First-principles data

* InN (11-20)/ZnSe (110) stack: r2SCAN+rVV10 work per unit area to separate the interface into two free surfaces 0.771 J/m², shortest film–substrate distance 1.91 Å, interface dipole (ID) -0.594 eV